Simulation summary

Calculations on an intermediate of the gas-phase protolysis Ru(Me-amd)2(CO)2 + HCl → Ru(Me-amd)Cl(CO)2 + HMe-amd (singlet, whose only reacting bonds are the old Ru-N and the new H-N; HMe-amd: N,N'-dimethylacetamidine, Me-amd: N,N'-dimethylacetamidinate) with ωB97X-D3(BJ) yield an entropy relative to the separated reactants at 298 K and 1 bar of -159.1 J/(mol K) and a sum of Hirshfeld charges on the atoms of the first reactant of 0.47 e.